Simulation summary

Q: What does PBEsol+DMFT give for BrCl₅MnRb₂ (I4mm)?
A: The theoretical band-gap energy is 1.39 eV.

Q: What does HSE give for MoO₈V₂ (Cmm2) (+2% axial strain in the [100] direction)?
A: The theoretical band-gap energy is 2.15 eV.